Computed values

HISS+SOC run on MoPtPdNi in P4mm, (110) surface, 7.7 Å film finished: DOS within ~0.2 eV of E_F = 0.565 states/eV per atom
DFT-PBEsol run on RbCuCl3 in I4/mmm, (100) surface, 6.8 Å film finished: electron affinity (EA) = 5.78 eV